Task: estimate the HISS result for a three-N-backbonded Ga dangling bond plus OH near the interface between Si$_{3}$N$_{4}$ and the polar faces of GaN (0.6 Å from the Si$_{3}$N$_{4}$/Ga-face GaN(0001) interface (interface 1), on the GaN side) (remark: one site in one model; the site was built around H, so may be tight; a lower structure may be missing; its depth differs with its charge; not checked against measurements).
Answer: binding energy (positive if bound) relative to a free OH radical (charge 0 before and after) 4.53 eV, binding energy (positive if bound) relative to a free OH radical (Fermi level at the VBM of GaN) 1.53 eV, binding energy (positive if bound) relative to a free OH radical (Fermi level at mid-gap of GaN) 3.56 eV and binding energy (positive if bound) relative to a free OH radical (Fermi level at the CBM of GaN) 4.14 eV

Task: estimate the B3LYP-D4/C-PCM result for the first transition state in the aqueous cleavage of the W-N bond of WO2(OH)-NHWO2OH (a cluster model of the oxidised surface of a nitride of W) by H2O2 (keeping its O-O bond) (3 further explicit waters, etchant at 1 mol/L, a path on which the metal first binds the new group; at this point: W-O forms).
Answer: W-N distance (bond to the leaving group) 2.225 Å, magnitude of the imaginary frequency 73 cm-1, W-O distance (forming bond) 3.024 Å and angle between the forming bond and the bond to the leaving group 95 degrees

Q: What does rev-vdW-DF2 give for the elementary step IrCl(CO)$_{3}$* → IrCl(CO)$_{2}$* + CO* on Ir(111) at an B precoverage of 21.3 nm⁻² (A = 1.03 nm²) (remark: the barrier may be too high, as the path starts above the reactants' lowest state; the search may have missed a lower arrangement of the layer)?
A: The Ir-C distance in the transition state (breaking bond) is 2.88 Å, the magnitude of the transition state's imaginary frequency (rigid slab) is 71 cm-1, the net Bader charge on the adsorbate in the transition state is -0.09 e and the zero-point correction to the forward barrier is -0.08 eV.

Q: What does optB88-vdW//rev-vdW-DF2 give for the formation of N(CH$_{3}$)$_{2}$* and an adsorbed silicon atom from SiN(CH$_{3}$)$_{2}$* on silicon/titanium-terminated Ti$_{5}$Si$_{3}$(0001) (remark: not checked against measurements; the program warned about an electronic state)?
A: The reaction energy (each species adsorbed separately) is -0.24 eV.

Task: estimate the HSE06 result for a lithium-on-aluminum substitution (Li$_{\mathrm{Al}}$) in ordered In$_{0.5}$Al$_{0.5}$P [P$\bar{4}$m2].
Answer: emission width at 300 K (electron capture at charge -1) 0.31 eV

Task: estimate the HSE06 ΔSCF on r2SCAN+rVV10 geometries result for a C atom (in a molecule with no bond to the surface; bonded to 3 H and C; one of 3 alike) of intact adsorbed tBuOH on amorphous SiO$_{2}$ with 4.1 OH groups/nm² (adsorption density 0.69 nm⁻²) (remark: not checked against measurements; one small patch, and a learned potential made the glass; the surface is metastable, as it has a lower form).
Answer: core-level C 1s binding-energy shift (relative to C bonded to 3 H and C in gaseous tBuOH) -0.08 eV

Q: What does r2SCAN on HSE06 geometries give for a carbon–lanthanum defect pair (C$_{\mathrm{O}}$–La$_{\mathrm{Hf}}$) in polar orthorhombic hafnium dioxide [Pca2$_{1}$] (charge 0, spin 1/2, on the O site with 4 Hf at a mean 2.18 Å, about C1 symmetry, nucleus: O with 4 Hf at 2.13 to 2.40 Å, 2.52 Å from the atom with the most spin) (remark: the electron may be partly the host's own; in a test radical the isotropic part was over 25% off the all-electron value)?
A: The isotropic ¹⁷O hyperfine coupling a is -25.1 MHz and the axial ¹⁷O hyperfine coupling b (A∥ = a + 2b) is -8.16 MHz.

Q: What does harmonic transition-state theory on RPBE//rev-vdW-DF2 give for the decomposition of Co(CH$_{2}$CHCH$_{2}$)(CO)$_{3}$* to Co(CH$_{2}$CHCH)(CO)$_{3}$* + H* over silicon-terminated CoSi$_{2}$(111) with preadsorbed chlorine (8.1 atoms/nm²) (A = 1.49 nm²) (remark: the barrier may be too high, as the path starts above the reactants' lowest state; the layer rearranges into a higher form than its reference, and a lower one may exist; may be too fast, as any rise to the separated fragments isn't counted)?
A: The log10 of the reaction probability per collision from the gas (300 °C, if the layer doesn't block it) is -34.1.

Q: What does HSE06 give for a silicon–vacancy defect pair (Si$_{\mathrm{As}}$–V$_{\mathrm{As}}$) in gallium(III) arsenide (GaAs) (total spin moment of 1 μB in the +1 charge state and 0 μB in the 0 charge state) (remark: one charge is never the lowest (negative U); one vibration describes it poorly; from an extrapolated curve; such values missed their lab check)?
A: The Huang Rhys factor (charge +1, from the geometry of charge 0) is 76.

Task: estimate the HSE06 on r2SCAN geometries result for interstitial Co in amorphous Al$_{2}$SiO$_{5}$ (Fermi energy at midgap) (remark: not checked against measurements; a learned potential made the glass).
Answer: most stable charge state 2 e

Q: What does HSE06 give for an O vacancy near the interface of Si2N2O on Si(001) (1.8 Å into the amorphous Si2N2O from interface 2, at a site bonded to 2 Si) (remark: one site in one model; the defect moves or rebonds away from this site; its rebonding leaves an atom further out short of a bond; this method missed its lab check)?
A: The isotropic Si-29 hyperfine coupling of the atom with the most spin (charge state +1) is -280.0 MHz.

Q: What does r2SCAN give for an In atom (bonded to 6 O; 3.96 Å from the defect) at an O vacancy holding one H (charge -1; as H on metal; the missing O was bonded to 2 In and 2 Zn; nearest metals Zn at 2.1 Å, Zn at 2.2 Å, In at 2.5 Å, In at 2.5 Å and In at 3.2 Å) in a-In-Zn-O (cation ratio In:Zn = 2:1) (remark: such values missed their lab check, which had only other elements; a learned potential made the glass; the structure isn't a minimum in HSE06; it may ionize in a larger cell; metals trap two of the electrons, and in HSE06 such forms are almost never as stable as charge +1; includes a lasting rearrangement of the glass)?
A: The quadrupole coupling C_Q of ¹¹⁵In is 213 MHz and the field-gradient asymmetry η is 0.69.

Q: What does PBE0-D3(BJ)/SMD//B3LYP-D4 give for the aqueous cleavage of the Si-N bond of Si(OSi(OH)3)(OH)2-NHSiH3 (a cluster model of nitride with silica on it) by water (helped by NH3) (1 M etchant, 3 more waters treated explicitly, associative channel) (remark: this method missed its lab check; the change with temperature is unreliable; ωB97M-V's Si-N barriers are far below those from measured etch rates)?
A: The log10 of the Eyring rate per bond in s⁻¹ (80 °C, 1 mol/L of etchant) is 3.5.

Task: estimate the r2SCAN+rVV10 result for O$_{2}$ adsorbed on fluorinated wurtzite ZnO(0001), with 5.6 bridging F per nm² (undissociated, 0.92 molecules/nm²) (remark: the slab has an unscreened polarization field).
Answer: net Bader charge on the adsorbate -0.02 e, vacuum level shift on adsorption -0.14 eV and magnitude of the adsorbate's Hirshfeld spin moment 1.94 μB

Task: estimate the harmonic transition-state theory on rev-vdW-DF2 result for the reaction Rh(acac)(cod)* → Rh(acac)* + cod* on Rh(111) precovered with 7.6 O per nm² (1.57 nm² cell, acac: acetylacetonate, cod: 1,5-cyclooctadiene) (remark: this method missed its lab check on clean surfaces' barriers; the layer rearranges into a higher form than its reference, and a lower one may exist; the layer has a lower arrangement that the search missed; the search may have missed a lower arrangement of the layer; only an estimate, as no saddle converged; may be too fast, as any rise to the separated fragments isn't counted).
Answer: log10 of the forward rate constant in s⁻¹ (200 °C) -1.0, log10 of the forward rate constant in s⁻¹ (300 °C) 1.6 and log10 of the forward rate constant in s⁻¹ (400 °C) 3.4

Q: What does harmonic transition-state theory on optB88-vdW//rev-vdW-DF2 give for the reaction Ru(Me-amd)2(CO)2* → Ru(Me-amd)(CO)2* + Me-amd* on Ru(10-15) precovered with 11.8 H per nm² (1.69 nm² cell, Me-amd: N,N'-dimethylacetamidinate) (remark: the same calculation in rev-vdW-DF2 missed its lab check on clean surfaces' barriers; the barrier may be far too high, as the path may not begin at the reactant's lowest pose; the saddle has no imaginary mode on a rigid slab; any barrier to entering the layer is left out; may be too fast, as any rise to the separated fragments isn't counted)?
A: The log10 of the reaction probability per collision from the gas (300 °C, if the layer doesn't block it) is 0.0.

Task: estimate the HSE06 on r2SCAN geometries result for an In atom (neighbours O at 2.03, 2.04, 2.04 and 2.08 Å; H at 2.20 Å; nearest metal Zn at 3.08 Å; 2.2 Å from the defect) at interstitial H (charge 0; as H on metal; nearest metals Zn at 1.8 Å, In at 2.2 Å, In at 2.8 Å, In at 3.0 Å and Zn at 3.1 Å) in a-In-Zn-O (cation ratio In:Zn = 5:1) (remark: a learned potential made the glass; the structure isn't a minimum in HSE06; this form is never the stable one in HSE06).
Answer: net s spin on the atom (in its PAW sphere) -0.010 electrons, net p spin on the atom (in its PAW sphere) -0.011 electrons and net d spin on the atom (in its PAW sphere) 0.007 electrons

Task: estimate the rev-vdW-DF2//r2SCAN+rVV10 result for the reaction O-H* + Ga(acac)3 → O-Ga(acac)2* + Hacac (first ligand exchange) on hydroxylated β-Ga2O3(010), with 5.8 terminal OH and 5.8 bridging OH per nm² (1.37 nm² cell) (remark: not checked against measurements).
Answer: reaction energy (from the separated reactants to the separated products) 0.01 eV, reaction energy (from the separated reactants to the separated products, at the best site found) -0.75 eV, reaction energy (from the separated reactants to the adsorbed products, before desorption) -0.84 eV and desorption energy of the gaseous product 0.85 eV

Q: What does HSE06 give for interstitial H in the near-interface region of the SiO$_{2}$/GaN(1$\bar{1}$00) system (depth of 3.3 Å in amorphous SiO$_{2}$ from interface 1, 1 O neighbor(s) in charge state +1, 1 Si neighbor(s) in charge state -1) (remark: one site in one model; a metastable level; this method missed its lab check; includes rebonding)?
A: The mass-weighted displacement ΔQ between the charge states (0/-1) is 6.5 amu^½ Å.

Q: What does HSE06 give for Bi on Si's site next to C on Si's site in diamond cubic Si [Fd-3m] (net spin 0 μB at charge +1 and 1 μB at charge 0) (remark: such values missed their lab check)?
A: The relaxation energy (charge +1, from the geometry of charge 0) is 0.33 eV, the Huang Rhys factor (charge +1, from the geometry of charge 0) is 10, the effective phonon energy (charge +1, along the +1/0 configuration coordinate) is 33 meV, the relaxation energy (charge 0, from the geometry of charge +1) is 0.19 eV, the Huang Rhys factor (charge 0, from the geometry of charge +1) is 8.3 and the effective phonon energy (charge 0, along the +1/0 configuration coordinate) is 22 meV.

Q: What does PBEsol ΔSCF on r2SCAN geometries give for In on Ga's site next to a vacancy of N in wurtzite GaN [P63mc] (charge +3, atom: N with 3 Ga at 1.92 to 1.97 Å and 1 In at 2.07 Å, 2.1 Å from the defect) (remark: such values missed their lab check)?
A: The core-level N 1s binding-energy shift (relative to the perfect crystal) is 1.06 eV.

Q: What does HSE06 on r2SCAN geometries give for an O atom (bonded to 1 In and 2 Zn; to 2 In and 2 Zn without the defect; 3.98 Å from the defect) at interstitial H (charge -1; as a hydroxyl; nearest metals Zn at 2.6 Å, Zn at 2.7 Å, In at 3.0 Å, Ga at 3.5 Å and In at 3.8 Å) in a-InGaZnO$_{4}$ at a low density of 4.75 g/cm³ (remark: such values missed their lab check; a learned potential made the glass; the structure isn't a minimum in HSE06; metals trap two of the electrons, and in HSE06 such forms are almost never as stable as charge +1; includes a lasting rearrangement of the glass)?
A: The quadrupole coupling C_Q of ¹⁷O is -3.56 MHz.

Task: estimate the PBEsol on r2SCAN+rVV10 geometries result for a free-standing (011) film of 8 cation layers cut from polar orthorhombic (Pca21) Hf0.5Zr0.5O2 (polar axis c, Hf and Zr in alternate planes, with 1 × (O replaced by NH) on each face per 37 Å² cell) (remark: not checked against measurements; includes the effect of the field from its faces' net charge; the bare film is only metastable; it may have no barrier to the lower form; only metastable).
Answer: energy change from the bare film (per O replaced by NH, taking up NH3 and giving off H2O, negative if favorable) 0.969 eV

Task: estimate the r2SCAN result for hydrogen diffusing interstitially in Ta$_{4}$N$_{5}$ (tantalum nitride) [I4/m] (highest saddle point along the three-dimensional migration path, H with 2 N in its first coordination shell).
Answer: vibrational energy ħω of H in the fixed host (lower of two modes across the path) 122 meV and vibrational energy ħω of H in the fixed host (higher of two modes across the path) 248 meV